Calculated properties

Task: estimate the ωB97M-V//ωB97X-D3(BJ) result for the reaction YCl$_2$(g) + e⁻ → YCl⁻(g) + Cl(g) (remark: not checked against measurements).
Answer: reaction threshold energy from thermochemistry at 0 K 4.35 eV

Task: estimate the PBE0-D3(BJ)//ωB97X-D3(BJ) result for the reaction Ta(SH)$_4$(g) + e⁻ → Ta(SH)$_3$⁺(g) + SH⁻(g) + e⁻ (remark: not checked against measurements).
Answer: reaction threshold energy from thermochemistry at 0 K 8.62 eV

Q: What does PBE0-D3(BJ)//ωB97X-D3(BJ) give for the appearance of F⁺ from gaseous AsOF$_3$ under electron impact (co-products: AsOF$_2$ + 2 e⁻) (remark: not checked against measurements)?
A: The reaction threshold energy from thermochemistry at 0 K is 21.57 eV.

Q: What does B2GP-PLYP-D3(BJ)//ωB97X-D3(BJ) give for the reaction CH$_3$CF$_2$CH$_3$(g) + e⁻ → CH$_3$CFCH$_3$⁻(g) + F(g) (parent molecule: 2,2-difluoropropane) (remark: not checked against measurements)?
A: The reaction threshold energy from thermochemistry at 0 K is 5.04 eV.

Task: estimate the CCSD(T)//ωB97X-D3(BJ) result for the O⁻ + ReO$_2$Cl⁺ ion-pair channel of gas-phase ReO$_3$Cl under electron impact (remark: not checked against measurements; some of this molecule's thresholds have a large triples correction).
Answer: reaction threshold energy from thermochemistry at 0 K 14.31 eV

Task: estimate the CCSD(T)//ωB97X-D3(BJ) result for the F⁻ + SFBr⁺ ion-pair channel of gas-phase SF$_2$Br under electron impact (remark: not checked against measurements).
Answer: reaction threshold energy from thermochemistry at 0 K 8.15 eV

Q: What does r²SCAN-D4//ωB97X-D3(BJ) give for Br⁻ production by DEA to gas-phase SnH$_3$Br with SnH$_3$ as the neutral fragment (remark: not checked against measurements)?
A: The reaction threshold energy from thermochemistry at 0 K is 0.06 eV.

Q: What does PBE0-D3(BJ)//ωB97X-D3(BJ) give for dissociative electron ionization of gaseous Mg(allyl) to Mg⁺, an allyl radical and 2 electrons (remark: not checked against measurements)?
A: The reaction threshold energy from thermochemistry at 0 K is 8.21 eV.

Task: estimate the PBE0-D3(BJ)//ωB97X-D3(BJ) result for the gas-phase ion-pair formation e⁻ + HfO(OH) → Hf(OH)⁺ + O⁻ + e⁻ (remark: not checked against measurements).
Answer: reaction threshold energy from thermochemistry at 0 K 12.45 eV

Task: estimate the r²SCAN-D4//ωB97X-D3(BJ) result for the gas-phase ion-pair formation e⁻ + FeCp → Fe⁺ + Cp⁻ + e⁻ (remark: not checked against measurements; a ground state's spin is unsure).
Answer: reaction threshold energy from thermochemistry at 0 K 8.95 eV

Task: estimate the r²SCAN-D4//ωB97X-D3(BJ) result for the gas-phase ion-pair formation e⁻ + ZnMeBr → ZnMe⁺ + Br⁻ + e⁻ (remark: not checked against measurements).
Answer: reaction threshold energy from thermochemistry at 0 K 8.25 eV

Task: estimate the B2GP-PLYP-D3(BJ)//ωB97X-D3(BJ) result for the gas-phase ion-pair formation e⁻ + Mg(thd) → Mg⁺ + thd⁻ + e⁻ (thd: 2,2,6,6-tetramethyl-3,5-heptanedionato) (remark: not checked against measurements).
Answer: reaction threshold energy from thermochemistry at 0 K 8.21 eV

Q: What does PBE0-D3(BJ)//ωB97X-D3(BJ) give for the gas-phase dissociative electron attachment e⁻ + Ti(GeH3)Cl3 → TiCl3⁻ + GeH3 (remark: not checked against measurements)?
A: The reaction threshold energy from thermochemistry at 0 K is -0.45 eV.

Q: What does PBE0-D3(BJ)//ωB97X-D3(BJ) give for the TiF$_2$⁻ + NH$_3$ channel of dissociative attachment to TiF$_2$(NH$_3$) in the gas phase (remark: not checked against measurements)?
A: The reaction threshold energy from thermochemistry at 0 K is 0.39 eV.

Q: What does ωB97M-V//ωB97X-D3(BJ) give for the gas-phase ion-pair formation e⁻ + Ru(C6H6)(C4H6) → Ru(C6H6)⁻ + 1,3-C4H6⁺ + e⁻ (ligand: butadiene) (remark: not checked against measurements)?
A: The reaction threshold energy from thermochemistry at 0 K is 11.85 eV.

Q: What does CCSD(T)//ωB97X-D3(BJ) give for the RuF(CO)⁻ + CO channel of dissociative attachment to RuF(CO)$_2$ in the gas phase (remark: not checked against measurements)?
A: The reaction threshold energy from thermochemistry at 0 K is -0.13 eV.